Calculated properties

## amorphous SiO2 with 4.1 OH per nm², reaction [C4H9O3P]H* + MoO2Cl2 → [C4H9O3P]MoO2Cl* + HCl at a full inhibitor layer of butylphosphonic acid (bound by BuPO3H2 + OH* → PC4H10O3* + H2O; 3.4 per nm²), 1.45 nm² cell, gas at 10 Pa
transition-state theory on HSE06-D3(BJ)//r2SCAN+rVV10 results
remark: not checked against measurements; a chelated product may be lower; one patch of a glass that a learned potential made; the slab has a lower form; with estimated vibrations
log10 of the site-normalized net reaction rate in s⁻¹ at 250 °C, with competing channels neglected: 2.8
log10 of the site-normalized net reaction rate in s⁻¹ at 400 °C, with competing channels neglected: 2.1
log10 of the site-normalized net reaction rate in s⁻¹ at 550 °C, with competing channels neglected: 1.7

## amorphous Si<sub>3</sub>N<sub>4</sub> with 4.3 NH<sub>2</sub> and 4.3 NH per 100 Å² of surface, reaction B2H6 → B2H6* (in which its B-H bond parts), A = 1.16 nm², P = 10 Pa
transition-state theory on ωB97M-V//r2SCAN+rVV10 results
remark: r2SCAN+rVV10 missed its lab check on sticking probabilities; its edge-sharing tetrahedra may be unusually reactive; one patch of a glass that a learned potential made; other bonds change too; the product can fall back, so it assumes a further step that takes 1 s; the slab has a lower form
log10 of the site-normalized net reaction rate in s⁻¹ at 150 °C, with competing channels neglected: -1.3
log10 of the site-normalized net reaction rate in s⁻¹ at 250 °C, with competing channels neglected: -3.3
log10 of the site-normalized net reaction rate in s⁻¹ at 350 °C, with competing channels neglected: -4.7
log10 of the site-normalized net reaction rate in s⁻¹ at 450 °C, with competing channels neglected: -5.7

## a-Al<sub>2</sub>O<sub>3</sub> (7.2 OH/nm²), reaction O-H* + Mo(NtBu)2(NMe2)2 → O-Mo(NtBu)2(NMe2)* + HNMe2 (Mo(NtBu)2(NMe2)2 = bis(tert-butylimido)bis(dimethylamido)molybdenum) at a full inhibitor layer of acetylacetone (enol) (bound by Hacac + OH* → C5H7O2* + H2O; 3.6 per nm²), A = 1.11 nm², P = 10 Pa
transition-state theory on rev-vdW-DF2//r2SCAN+rVV10 results
remark: not checked against measurements; a surface atom is drawn up, over an unknown barrier; an unconfirmed saddle; crowded by its periodic images; one patch of a glass that a learned potential made; the slab has a lower form; with estimated vibrations
log10 of the site-normalized net reaction rate in s⁻¹ at 150 °C, with competing channels neglected: -16.5
log10 of the site-normalized net reaction rate in s⁻¹ at 250 °C, with competing channels neglected: -14.5
log10 of the site-normalized net reaction rate in s⁻¹ at 350 °C, with competing channels neglected: -13.0

## bare tungsten(110), reaction Hf(NMe2)4 → C8H23HfN4* + H* (by C-H scission; Hf(NMe2)4 = tetrakis(dimethylamido)hafnium) at a full inhibitor layer of CF3COOH (bound by CF3COOH → C2OF3* + O* + ½ H2; 3.4 per nm²), A = 1.48 nm², P = 10 Pa
transition-state theory on rev-vdW-DF2//r2SCAN+rVV10 results
remark: not checked against measurements; a product has no bond to the surface, and might desorb; assumes that the H is carried off; from a constrained structure, not a true saddle; the adsorbed precursor is ionized, so this holds only at about one per cell; with estimated vibrations
log10 of the site-normalized net reaction rate in s⁻¹ at 150 °C, with competing channels neglected: 4.1
log10 of the site-normalized net reaction rate in s⁻¹ at 250 °C, with competing channels neglected: 4.1
log10 of the site-normalized net reaction rate in s⁻¹ at 350 °C, with competing channels neglected: 4.0

## bare molybdenum(110), reaction [C6H5N]H* + MoCp2H2 → [C6H5N]MoH(C5H5)2* + H2 (MoCp2H2 = bis(cyclopentadienyl)dihydridomolybdenum) at a full inhibitor layer of aniline (bound by aniline → C6H6N* + ½ H2; 2.6 per nm²), A = 1.54 nm², P = 10 Pa
transition-state theory on rev-vdW-DF2//r2SCAN+rVV10 results
remark: not checked against measurements; from a constrained structure, not a true saddle; the final products' energy is unknown; with estimated vibrations
log10 of the site-normalized net reaction rate in s⁻¹ at 150 °C, with competing channels neglected: -31.5
log10 of the site-normalized net reaction rate in s⁻¹ at 250 °C, with competing channels neglected: -25.7
log10 of the site-normalized net reaction rate in s⁻¹ at 350 °C, with competing channels neglected: -21.8

## a-InGaZnO<sub>4</sub> (6.9 OH/nm²), reaction [C6H5N]H* + Hf(NMe2)4 → [C6H5N]Hf(NMe2)3* + HNMe2 (Hf(NMe2)4 = tetrakis(dimethylamido)hafnium) at a full inhibitor layer of aniline (bound by aniline + OH* → C6H6N* + H2O; 4.3 per nm²), A = 1.16 nm², P = 10 Pa
transition-state theory on HSE06-D3(BJ)//r2SCAN+rVV10 results
remark: not checked against measurements; a higher saddle may lie on the way; from a constrained structure, not a true saddle; one patch of a glass that a learned potential made; the slab has a lower form; with estimated vibrations
log10 of the site-normalized net reaction rate in s⁻¹ at 150 °C, with competing channels neglected: -37.0
log10 of the site-normalized net reaction rate in s⁻¹ at 250 °C, with competing channels neglected: -31.1
log10 of the site-normalized net reaction rate in s⁻¹ at 350 °C, with competing channels neglected: -27.0

## amorphous WO<sub>3</sub> with 4.1 OH/nm² (model of the native oxide on W), reaction Mo(C6H6)2 → C12H11Mo* + H* (by C-H scission), A = 1.46 nm², P = 10 Pa
transition-state theory on rev-vdW-DF2//r2SCAN+rVV10 results
remark: this method missed its lab check on sticking probabilities; a higher saddle may lie on the way; a lower path may exist; a structure isn't fully relaxed; an electron probably moves on adsorption; may be too low, as electrons probably enter the slab's coarsely sampled conduction band; one patch of a glass that a learned potential made; the adsorbed molecule is an ion; the path was followed in a higher electronic state; the product can fall back, so it assumes a further step that takes 1 s; with estimated vibrations
log10 of the site-normalized net reaction rate in s⁻¹ at 150 °C, with competing channels neglected: -14.4
log10 of the site-normalized net reaction rate in s⁻¹ at 250 °C, with competing channels neglected: -13.4
log10 of the site-normalized net reaction rate in s⁻¹ at 350 °C, with competing channels neglected: -13.4
log10 of the site-normalized net reaction rate in s⁻¹ at 450 °C, with competing channels neglected: -13.4

## a-TiO<sub>2</sub> (4.1 OH/nm²), reaction O-H* + Ru(EtCp)2 → O-Ru(EtCp)* + EtCpH (Ru(EtCp)2 = bis(ethylcyclopentadienyl)ruthenium) at a full inhibitor layer of aniline (bound by aniline + OH* → C6H6N* + H2O; 2.7 per nm²), A = 1.46 nm², P = 10 Pa
transition-state theory on HSE06-D3(BJ)//r2SCAN+rVV10 results
remark: not checked against measurements; one patch of a glass that a learned potential made; with estimated vibrations
log10 of the site-normalized net reaction rate in s⁻¹ at 150 °C, with competing channels neglected: -22.4
log10 of the site-normalized net reaction rate in s⁻¹ at 250 °C, with competing channels neglected: -18.4
log10 of the site-normalized net reaction rate in s⁻¹ at 350 °C, with competing channels neglected: -15.7

## a-HfO<sub>2</sub> (6.7 OH/nm²), reaction C4H4N* + H* → pyrrole at a full inhibitor layer of pyrrole (bound by pyrrole + OH* → C4H4N* + H2O; 3.3 per nm²), lateral cell area: 1.19 nm²
transition-state theory on ωB97M-V//r2SCAN+rVV10 results
remark: r2SCAN+rVV10 missed its lab check on layers' densities and losses; one patch of a glass that a learned potential made; the loss may only thin the layer
log10 of the site-normalized net reaction rate in s⁻¹ at 150 °C, with competing channels neglected: 4.2
log10 of the site-normalized net reaction rate in s⁻¹ at 250 °C, with competing channels neglected: 6.5
log10 of the site-normalized net reaction rate in s⁻¹ at 350 °C, with competing channels neglected: 7.8
log10 of the site-normalized net reaction rate in s⁻¹ at 450 °C, with competing channels neglected: 8.5

## hydroxylated (-111) surface of monoclinic ZrO<sub>2</sub>, with 4.5 bridging OH groups per nm², reaction O-H* + Hf(NMe2)4 → O-Hf(NMe2)3* + HNMe2 (Hf(NMe2)4 = tetrakis(dimethylamido)hafnium) at a full inhibitor layer of (dimethylamino)trimethylsilane (bound by SiMe3(NMe2) + H* → SiC3H9* + C2H7N; 3.0 per nm²), less one molecule per cell,, A = 1.33 nm², P = 10 Pa
transition-state theory on rev-vdW-DF2//r2SCAN+rVV10 results
remark: not checked against measurements; with estimated vibrations
log10 of the site-normalized net reaction rate in s⁻¹ at 150 °C, with competing channels neglected: -6.1
log10 of the site-normalized net reaction rate in s⁻¹ at 250 °C, with competing channels neglected: -6.1
log10 of the site-normalized net reaction rate in s⁻¹ at 350 °C, with competing channels neglected: -6.1

## bare Ru(0001), reaction HfCl4 → HfCl3* + Cl* at a full inhibitor layer of acetylacetone (enol) (bound by Hacac → C5H7O2* + ½ H2; 2.5 per nm²), 1.57 nm² cell, gas at 10 Pa
transition-state theory on optB88-vdW//r2SCAN+rVV10 results
remark: not checked against measurements; the inhibitors move aside, over an unknown barrier; the product can fall back, so it assumes a further step that takes 1 s; with estimated vibrations
log10 of the site-normalized net reaction rate in s⁻¹ at 150 °C, with competing channels neglected: -0.9
log10 of the site-normalized net reaction rate in s⁻¹ at 250 °C, with competing channels neglected: -2.5
log10 of the site-normalized net reaction rate in s⁻¹ at 350 °C, with competing channels neglected: -4.2

## clean (100)-oriented TiN surface, reaction [C4H9O3P]H* + Ru(EtCp)2 → [C4H9O3P]Ru(EtCp)* + EtCpH (Ru(EtCp)2 = bis(ethylcyclopentadienyl)ruthenium) at a full inhibitor layer of butylphosphonic acid (bound by BuPO3H2 → PC4H10O3* + ½ H2; 5.6 per nm²), A = 1.78 nm², P = 10 Pa
transition-state theory on optB88-vdW//r2SCAN+rVV10 results
remark: not checked against measurements; from a constrained structure, not a true saddle; its electronic state is in doubt; the final products' energy is unknown; with estimated vibrations
log10 of the site-normalized net reaction rate in s⁻¹ at 150 °C, with competing channels neglected: -104.3
log10 of the site-normalized net reaction rate in s⁻¹ at 250 °C, with competing channels neglected: -84.5
log10 of the site-normalized net reaction rate in s⁻¹ at 350 °C, with competing channels neglected: -71.1

## clean C54-TiSi<sub>2</sub>(001) surface, reaction HfCp2Me2 → Hf(C5H5)Me2* + C5H5* (HfCp2Me2 = bis(cyclopentadienyl)dimethylhafnium), A = 1.57 nm², P = 10 Pa
transition-state theory on optB88-vdW//r2SCAN+rVV10 results
remark: r2SCAN+rVV10 missed its lab check on sticking probabilities; a lower, reacted state exists; other bonds change too; the product can fall back, so it assumes a further step that takes 1 s; the saddle may be that of another motion; the slab has a lower form
log10 of the site-normalized net reaction rate in s⁻¹ at 150 °C, with competing channels neglected: 4.1
log10 of the site-normalized net reaction rate in s⁻¹ at 250 °C, with competing channels neglected: 4.1
log10 of the site-normalized net reaction rate in s⁻¹ at 350 °C, with competing channels neglected: 3.7
log10 of the site-normalized net reaction rate in s⁻¹ at 450 °C, with competing channels neglected: 1.2

## amorphous Ta2O5 with 4.7 OH per nm², reaction OH* + EtOH → OEt* + H2O (EtOH = ethanol), 1.27 nm² cell, gas at 10 Pa
transition-state theory on ωB97M-V//r2SCAN+rVV10 results
remark: r2SCAN+rVV10 missed its lab check on sticking probabilities; one patch of a glass that a learned potential made; the slab has a lower form
log10 of the site-normalized net reaction rate in s⁻¹ at 150 °C, with competing channels neglected: 3.6
log10 of the site-normalized net reaction rate in s⁻¹ at 250 °C, with competing channels neglected: 3.6
log10 of the site-normalized net reaction rate in s⁻¹ at 350 °C, with competing channels neglected: 3.0
log10 of the site-normalized net reaction rate in s⁻¹ at 450 °C, with competing channels neglected: 2.6